- ordered CdSn0.5Si0.5N2 (Pmn21, No. 31): DFT (r2SCAN) ΔEf -0.26 eV/atom
- ordered ZrGe0.125Si0.875 (P-1, No. 2): DFT (r2SCAN) net magnetic moment μ 0.00 μB/atom
- B1 CaPo, temperature: 300, bands: hse06, carriers: holes, doping: 19: r2SCAN's bands fitted to HSE06's (with spin-orbit coupling) HSE06+SOC band gap of the bands used 1.26 eV
- Au11 Mn3(101) surface (C2/m, No. 12): DFT (r2SCAN) specific surface energy 1.22 J m⁻²
- CdInPS (R3m): DFT (r2SCAN) modulus of elasticity in shear 26 GPa, Young's modulus 68 GPa
- Fe3NiP2 (Pmc21): DFT (r2SCAN) modulus of elasticity in shear 98 GPa, Young's modulus 256 GPa
- TlIn5S7 (P21/m): hybrid DFT (HSE06) theoretical band gap Eg 1.23 eV
- Co3 Fe5 (Im-3m, No. 229): DFT (r2SCAN) bulk modulus B 206 GPa
- Ag1 Al1 Te2 (I-42d, No. 122): AMSET without the carriers' screening of phonons (r2SCAN's bands fitted to HSE06's, with spin-orbit coupling) AMSET thermopower at n = 10¹⁹ cm⁻³ and T = 900 K -207 uV/K, polar optical phonon scattering rate of electrons in the pure crystal at 900 K 59.6 per ps
- S2 Sc4 Se1 (R-3m, No. 166): DFT (r2SCAN) ρ × λ 46.8 10⁻¹⁶ Ω m², ρλ along the best axis 39.3 10⁻¹⁶ Ω m², ρλ along the worst axis 75.5 10⁻¹⁶ Ω m², current spin polarisation (positive for majority spin) 0.00 %
- Sr2Cu3O5 (Cmmm): Boltzmann equation in the hybrid HSE06 HSE06 BTE fraction of phonon thermal conductivity arising from intermode tunneling at 300 K 8.12 %, mean relative phonon linewidth at 300 K (BTE, HSE06) 2.49 %
- ordered Mg0.5Zn0.5TiO3(10-17) surface (R3, No. 146): DFT (r2SCAN) specific surface energy 1.06 J m⁻²
- Cl1 Cu6 Dy1 O8 (Fm-3m, No. 225): DFT (r2SCAN) ΔEf -1.29 eV/atom
- In3 Nb1 Ti4 (P4/mmm, No. 123): DFT (r2SCAN) modulus of elasticity in shear 44 GPa, Young's modulus 117 GPa
- SrCaPt (P21/c): DFT (r2SCAN) density ρ 5.90 g/cm^3, energy above the lowest-energy combination of other phases 47 meV/atom, cohesive energy 3.91 eV/atom, D(EF) 0.41 per eV per atom
- AgPbSbS3 (P21/c): r2SCAN+rVV10 bulk modulus B 39 GPa
- TiFePd6 (P4/mmm): r2SCAN, with independent particles extinction coefficient κ of the film at a wavelength of 365 nm 3.82, optical constant n of the film at a wavelength of 365 nm 1.97
- ordered MgSe0.5S0.5(11-20) surface (R3m, No. 160): DFT (r2SCAN) ionisation energy 6.43 eV
- MnBe3 (P4/mmm), (111) surface: DFT (r2SCAN) specific surface energy 2.51 J m⁻²
- Ir1 Sb1 Sm1 (Pnma, No. 62): DFT (r2SCAN) atomic volume 22.0 Å3/atom
- Fe2 S5 Sc2 (Cmc21, No. 36): hybrid DFT (HSE06) theoretical band gap Eg 0.90 eV
- NaLu2F7 (R-3m): DD-r2SCANH with spin-orbit coupling theoretical band gap Eg 12.36 eV
- brownmillerite Ba2In2O5, gap: G0W0, wavelength: 589, thickness: 500: an independent-particle absorption spectrum (r2SCAN, shifted to G0W0's gap) theoretical optical absorption edge minus bandgap 0.80 eV, 589 nm refractive index 2.01, birefringence at 589 nm 0.086
- HoAl3Cl12 (P3112): r2SCAN+rVV10 ΔEf -2.03 eV/atom